DFT results

With r²SCAN, we obtain for Mg at the Ge position in niobium digermanide (NbGe$_2$) (No. 153) (1 in every 18 substituted) a density of states N(E) averaged over approximately E$_F$ ± 0.4 eV of 0.325 states/eV per atom.
With HSE, we obtain for CsCl-type MgTb a total magnetic moment per atom of 3.45 Bohr magnetons per atom.
With r²SCAN, we obtain for Ti at the Hf position (site 2 of 2) in Hf$_2$Zr$_2$WC$_5$ (No. 160) (Ti doping level: 25%) a lattice parameter along the a axis of 3.234 Å, a c of 39.66 Å, a doped-site bond distance d$_{avg}$, averaged over the 6 nearest neighbours of 2.235 Å and a ΔV$_{atom}$/V$_{atom}$ of -1.837 %.
Calculations on B substituting for Ge (site 5 of 5) in GeC (P3m1) (1 in 15) with LAK (remark: doubtful: it includes the strain energy of another functional's geometry) yield a ΔE$_{sub}$ of 1.37 eV.
With HSE, we obtain for Sn at the In position in ordered In$_{0.25}$Ga$_{0.5}$Al$_{0.25}$As (No. 111) (1 in every 4 substituted) (remark: doubtful: it includes the strain energy of another functional's geometry) a ΔE$_{sub}$ of 1.55 eV.
Calculations on Se at the Ta position in double perovskite strontium aluminum tantalate (1 in every 4 substituted) with GGA-PBEsol yield a ΔE$_{sub}$ of 9.46 eV.
With r²SCAN+SOC, we obtain for Zr2TiAl (Fm-3m) a total magnetic moment per atom of 0.61 Bohr magnetons per atom.
With r²SCAN, we obtain for the Ba$_4$SnF$_{10}$(100) surface (No. 87) (9.6-Å-thick slab) a specific surface energy of 0.82 J m-2.
Calculations on Ta at the Mo position in IrMoO$_5$ (No. 38) (1 in every 4 substituted) with HSE (remark: doubtful: the average over energy may be far from the value at the Fermi level itself, and can even change the other way) yield a density of states N(E) averaged over approximately E$_F$ ± 0.4 eV of 0.197 states/eV per atom.
Calculations on Pt2Cu3 (C2/m) with MS0 yield a density of states N(E) averaged over approximately E$_F$ ± 0.4 eV of 0.658 states/eV per atom.
Calculations on a (11$\bar{2}$0)-oriented film of vanadium aluminium carbide (V$_2$AlC) (slab thickness of about 7 Å, surface indexed in the ordered cell) with HISS yield a density of states N(E) averaged over approximately E$_F$ ± 0.2 eV of 0.350 states/eV per atom.
Calculations on Ti at the Ge position in inverse Heusler Fe$_2$CoGe (1 in every 8 substituted) with r²SCAN (remark: doubtful) yield a density of states N(E) averaged over approximately E$_F$ ± 0.4 eV of 0.626 states/eV per atom, a near-E$_F$ spin polarization of -38.16 %, a total spin moment per cell of 47.48 μ_B and a maximum atom-resolved spin moment of 2.956 μ_B.
Calculations on the Ca$_3$Pt$_4$Ga$_2$(110) surface (No. 12) (7.8-Å-thick slab) with mTASK (remark: doubtful) yield a density of states N(E) averaged over approximately E$_F$ ± 0.2 eV of 0.351 states/eV per atom.
With r²SCAN, we obtain for Mg3Si2 (P43212) a lattice parameter along the a axis of 5.251 Å, a c of 13.59 Å, a crystal density of 2.288 g/cm3, an average nearest-neighbor distance ⟨d$_{NN}$⟩ of 2.611 Å and a minimum distance between any two atoms of 2.414 Å.
Calculations on a neutral Cd vacancy (site 7 of 7) in Cd7HgS7Se (R3m) (48-atom cell) with r²SCAN+D4 (remark: doubtful: the moment doesn't fit the electron count, so bands are partly filled on this k-mesh) yield a total spin moment per cell of 1.495 μ_B and a maximum atom-resolved spin moment of 0.261 μ_B.
With r²SCAN, we obtain for full-Heusler MnCo$_2$Si a total spin moment per cell of 40 μ_B and a maximum atom-resolved spin moment of 3.150 μ_B. In the lab, it shows an ordered moment of 3.6 μB (L21, for Mn).
With LDA, we obtain for a (10$\bar{1}$0)-oriented film of Ag$_5$Al (approximately 9 Å in thickness, {11-20}-oriented with respect to the parent hexagonal axes) a calculated E$_{gap}$ of 0.00 eV.
Calculations on BeTlSbCl$_6$ (No. 143) with rev-vdW-DF2 yield an electron effective mass of 1.69 m₀.
With GGA-PBEsol, we obtain for a neutral Sc antisite on the Al site in ScTiCu$_4$Al$_2$ (No. 70) (32 atoms/cell) a density of states N(E) averaged over approximately E$_F$ ± 0.4 eV of 0.420 states/eV per atom.
Calculations on TaNbVN$_3$ (No. 156) with GGA-PBEsol (remark: doubtful: two programs disagree under PBEsol) yield an extinction coefficient at 589 nm of 2.005 and an extinction coefficient at 193 nm of 2.436.
Calculations on the ZrNiSi$_2$(001) surface (No. 63) (13.4-Å-thick slab) with HSE yield a density of states N(E) averaged over approximately E$_F$ ± 0.2 eV of 0.220 states/eV per atom.
With PBEsol+DMFT, we obtain for Mn$_2$IrO$_4$ (No. 65) a long-time d-shell moment in the paramagnet (maximum over sites) of 4.721 μ_B and a maximum short-time (τ = 0) d-shell moment of 4.753 μ_B.
Calculations on the La$_3$Ag$_2$Zn(110) surface (No. 123) (10.6-Å-thick slab) with HSE yield a calculated E$_{gap}$ of 0.00 eV.
Calculations on a neutral missing Cd atom (site 2 of 2) in ordered Cd$_{0.4}$Hg$_{0.2}$Zn$_{0.4}$S (No. 8) (30-atom cell, chemical potentials of the pure elements) with r²SCAN yield a formation enthalpy of 4.26 eV.